Computed values

## hexagonal YH3O3 in P63/m
AM05 results
calculated band gap: 3.9 eV